DFT results

SiO2/Si3N4 stack, N atom (bonded to 3 Si at 1.71 to 1.76 Å; 6.6 Å from the defect's centre; 2.9 Å into the amorphous Si3N4 from the interface) at interstitial O (charge -2; 0.8 Å into the amorphous SiO2 from the interface) in a stack / PBEsol ΔSCF on HSE06 geometries (remark: atoms' shifts narrowly missed their lab check; one small model of the interface; atoms move off their sites) / ΔE_B^final(N 1s), screening term only, vs. the same atom without the defect: 0.03 eV